scission of surface-bound SiH3N(CH3)2 into surface-bound N(CH3)2 and SiH3 on Mo(110)
functional: RPBE//rev-vdW-DF2
remark: it probably has a faster way to split
Ea from the adsorbed reactant: 0.46 eV
ETS relative to the gas-phase reactant: -1.29 eV

elementary step CH2* + * → CH* + H* on Ru(10-11)
functional: optB88-vdW//rev-vdW-DF2
remark: the same calculation in rev-vdW-DF2 missed its lab check
Ea from the adsorbed reactant: 0.16 eV

surface decomposition of CH3CHC* to CH2CHC* + H* on the Si termination of tetragonal-phase MoSi2(112)
functional: rev-vdW-DF2
remark: this method missed its lab check; the surface itself rearranges
Ea from the adsorbed reactant: 0.64 eV

the reaction (Cp)* → CHCHCHCHCH* on Rh(111) precovered with 9.9 O per nm², 1.01 nm² cell
functional: rev-vdW-DF2
remark: this method missed its lab check on clean surfaces' barriers; the layer rearranges into a higher form than its reference, and a lower one may exist; the search may have missed a lower arrangement of the layer
Ea from the adsorbed reactant: 1.69 eV
reverse activation barrier from the adsorbed product: 0.23 eV
transition-state destabilization relative to the clean surface, both energies referenced to the gas (positive = less stable): 1.89 eV

cyclo[CCCH(O)CHCH]* → CCHCHCH(C)O* on Ir(211)
functional: rev-vdW-DF2
remark: this method missed its lab check
Ea from the adsorbed reactant: 0.83 eV

the reaction Ti(NH2)Cl* → Ti(NH)Cl* + H* on N/Ti-terminated TiN(100)
functional: RPBE//rev-vdW-DF2
remark: the barrier may be too low, as DFT didn't follow the whole path
Ea from the adsorbed reactant: 0.83 eV